Computed values

crystal & space group & case & method & remark & result \\
\hline
W & Pm$\bar{3}$n, #223 & Al diffusion via vacancies, occupying the W lattice site, associated with a missing W atom & RPBE on r2SCAN geometries & not checked against measurements & diffusion barrier along [010] 2.68 eV; upper-bound activation energy for migration in three dimensions 2.68 eV; highest saddle-point energy for solute jumps, relative to the most stable solute–vacancy pair 2.17 eV; solute–vacancy binding enthalpy at 0 K (positive when the pair is bound) 0.09 eV \\
diffusion of the Cu vacancy along the (211) twin boundary in θ-CuAl2 & - & - & GGA-PBEsol & not checked against measurements & migration energy barrier in the [01$\bar{1}$] direction 0.88 eV; E$_a$ for in-plane migration perpendicular to [01$\bar{1}$] 0.88 eV; minimum migration barrier over directions, relative to the bulk value 0.10 eV; migration barrier in the easiest direction minus the bulk's, plus the segregation energy -0.23 eV \\
tetragonal GeO$_2$ & - & C hopping between interstitial positions, path: the lowest for long-range travel, charge +2 & GGA-PBEsol & not checked against measurements & diffusion energy barrier 3.06 eV; migration volume ΔV$_m$ = ∂E$_m$/∂P 1.4 Å3; biaxial strain sensitivity of the activation energy for migration, (001) plane, tension positive 19 meV/%; minimum strain derivative of the migration barrier over orientations, uniaxial stress along [100] (tensile strain positive) 5 meV/%; (∂E$_m$/∂ε)_max over orientations, uniaxial stress along [100], tension positive 5 meV/% \\
AlMo$_3$ & Pm$\bar{3}$n, #223 & $\mathrm{Al_{i}}$ center & r²SCAN & this method missed its lab check on diffusion in compounds & diffusion energy barrier 0.17 eV; E$_a$ of diffusion including the defect formation energy, stoichiometric compound at 300 °C 7.33 eV \\